Calculated properties

r2SCAN+U run on Mn4O26Pd9 in #58 finished: density = 6.74 g/cm³, energy above competing phases = 15 meV/atom
r²SCAN run on As3GeTa4 in #187 finished: density = 12.20 g/cm³, energy above competing phases = 100 meV/atom, cohesive energy = 6.00 eV/atom, states at Fermi level = 0.49 per eV per atom
r²SCAN run on F6MnSr in #166 finished: density = 4.31 g/cm³, energy above competing phases = -143 meV/atom, cohesive energy = 4.62 eV/atom [experiment: density = 4.43 g/cm³ (BaGeF6 type, powder, X-ray density)]
r²SCAN run on HfMn2Rh3 in P-3m1 finished: density = 10.96 g/cm³, energy above competing phases = -20 meV/atom, cohesive energy = 5.60 eV/atom, states at Fermi level = 0.21 per eV per atom
r²SCAN run on BaTiS3 (barium titanium trisulfide) in #186 finished: density = 3.99 g/cm³, cohesive energy = 5.06 eV/atom
r2SCAN+rVV10 run on Ag2Cs2S4Ti in #132 finished: density = 4.46 g/cm³, energy above competing phases = -53 meV/atom, cohesive energy = 3.99 eV/atom
r²SCAN run on AsMgRh in #194 finished: density = 7.00 g/cm³, cohesive energy = 3.79 eV/atom, states at Fermi level = 0.41 per eV per atom
r2SCAN+rVV10 run on CCl2Zr2 in #164 finished: density = 4.82 g/cm³, energy above competing phases = -129 meV/atom, cohesive energy = 6.25 eV/atom, states at Fermi level = 0.28 per eV per atom
r²SCAN run on IrB (iridium monoboride) in #187 finished: density = 15.67 g/cm³, energy above competing phases = 46 meV/atom, cohesive energy = 6.87 eV/atom, states at Fermi level = 0.41 per eV per atom
GGA-PBE run on Be2F8NaRb3 in #164 finished: density = 3.30 g/cm³, energy above competing phases = -1 meV/atom, cohesive energy = 4.49 eV/atom
r²SCAN run on GeMgNa2O4 in #7 finished: density = 3.22 g/cm³, energy above competing phases = -6 meV/atom, cohesive energy = 4.60 eV/atom
r²SCAN run on Co3CrKO8 in #8 finished: density = 5.10 g/cm³, energy above competing phases = 38 meV/atom, cohesive energy = 4.76 eV/atom, states at Fermi level = 0.21 per eV per atom
r²SCAN run on BaS4SeTh2 in #140 finished: density = 6.28 g/cm³, energy above competing phases = 94 meV/atom, cohesive energy = 5.80 eV/atom
r²SCAN run on layered LiCrO2 in R-3m finished: density = 4.36 g/cm³, cohesive energy = 5.12 eV/atom
r²SCAN run on CdEu2Pt2 in #71 finished: density = 11.38 g/cm³, energy above competing phases = 15 meV/atom, cohesive energy = 4.26 eV/atom, states at Fermi level = 0.74 per eV per atom
vdW-DF-cx run on Tl2O (thallous oxide) in #164 finished: density = 10.36 g/cm³, energy above competing phases = -73 meV/atom [experiment: Tl2O (rhombohedral, R-3m): density = 10.36 g/cm³]
r²SCAN run on CuLi5O4 in #12 finished: density = 2.88 g/cm³, energy above competing phases = 10 meV/atom, cohesive energy = 4.04 eV/atom
GGA-PBE run on NdSmLu2O6 in P21/m finished: density = 8.53 g/cm³
rev-vdW-DF2 run on Br3Cu in #152 finished: density = 4.56 g/cm³, energy above competing phases = 162 meV/atom
GGA-PBE run on Co4GeSi3 in #146 finished: density = 7.24 g/cm³, energy above competing phases = 24 meV/atom, cohesive energy = 5.17 eV/atom, states at Fermi level = 0.20 per eV per atom
r2SCAN+rVV10 run on MgNi6O7 in #148 finished: density = 6.46 g/cm³, energy above competing phases = 7 meV/atom, cohesive energy = 5.13 eV/atom
r²SCAN run on IrOs2Ti3 in #164 finished: density = 13.54 g/cm³, energy above competing phases = 26 meV/atom, cohesive energy = 7.06 eV/atom, states at Fermi level = 0.57 per eV per atom
r²SCAN run on TlCuMnS2 in P4/nmm finished: density = 5.94 g/cm³, energy above competing phases = 72 meV/atom, cohesive energy = 3.63 eV/atom, states at Fermi level = 0.43 per eV per atom
PBE+D3 run on C6H3N2Br5 in #1 finished: density = 2.79 g/cm³